Calculated properties

According to hybrid DFT (HSE06), LuCu4In in F-43m, #216 (remark: without LO-TO splitting) has a highest zone-center phonon frequency of 267 cm-1.
According to r2SCAN+D3(BJ), VSn2Se6 in R-3, #148 (remark: not the ground state; doubtful) has a formation energy of -0.49 eV/atom.
At the DFT (r2SCAN) level, Rb3ScBr6 in R-3, #148 shows a static dielectric constant of 6.2.
According to DFT (LDA), AgAl3As2Se2 in P-4m2, #115 has a volume of 22.9 Å³/atom.